Calculated properties

Within r2SCAN+rVV10//rev-vdW-DF2, an adlayer of CuCp on Al/Cu-terminated θ-CuAl2(101) (simulation cell of 1.41 nm² in the surface plane) (remark: not checked against measurements; at best metastable in rev-vdW-DF2) is found to have an average formation energy per adsorbate at a coverage of 2.8 nm⁻², relative to bulk Cu and gas-phase CH₄ and H₂ of 5.91 eV.

an adlayer of Cp on Al/Cu-terminated η2-CuAl(001) (axes b < c < a) (1.23 nm² cell) was studied in RPBE//rev-vdW-DF2 (remark: not checked against measurements), where its ΔE_f per adsorbate at 0.8 nm^-2 vs. CH₄(g) and H₂(g), mean equals 6.16 eV, its ΔE_f per adsorbate at 1.6 nm^-2 vs. CH₄(g) and H₂(g), mean equals 6.26 eV, its ΔE_f per adsorbate at 2.4 nm^-2 vs. CH₄(g) and H₂(g), mean equals 6.30 eV, its ΔE_f per adsorbate at 3.2 nm^-2 vs. CH₄(g) and H₂(g), mean equals 6.55 eV, its ΔE_f per adsorbate at 4.1 nm^-2 vs. CH₄(g) and H₂(g), mean equals 6.92 eV and its ΔE_f per adsorbate at 4.9 nm^-2 vs. CH₄(g) and H₂(g), mean equals 7.24 eV.